First-principles data

- a free-standing (001) film of 6 cation layers cut from monoclinic (P21/c) HfO2, 2×1 cell, bare, doped with 2 Lu for Hf and 1 O vacancy per 53 Å² cell, dopants in the outermost cation layer: LDA on r²SCAN+rVV10 geometries (remark: not checked against measurements) solution energy (taking up bixbyite Lu2O3 and giving off monoclinic HfO2) -0.276 eV per Lu, change on doping in the vacuum-level step (face near the dopants minus far face) -0.41 eV